Computed values

* reaction Mo((CH3)3CNH)((CH3)3CN)(NH3)* → Mo((CH3)3CN)(NH3)* + (CH3)3CNH* on Mo/N-terminated β-Mo2N(001): rev-vdW-DF2 (remark: the program warned about an electronic state) transition-state Mo–N bond length for the bond being broken 3.08 angstrom, TS imaginary mode frequency with a frozen slab (absolute value) 164 1/cm, q_Bader(ads) at the TS -0.52 e, ZPE correction to Ea,fwd -0.04 eV